We ran HISS on an O vacancy with added 2 Cl near the interface of amorphous HfO2 on amorphous In2O3 (0.6 Å into the amorphous In2O3 from interface 1) (remark: one site in one model; includes a wider rearrangement of the stack; not checked against measurements) and found that its total energy gain from adding 2 free Cl atoms, charge state +1 throughout is 3.28 eV, its total energy gain from adding 2 free Cl atoms, charge state 0 throughout is 4.26 eV and its E_bind(2 Cl) referenced to free atoms, positive for binding, at EF = EC of a-In2O3 is 4.26 eV.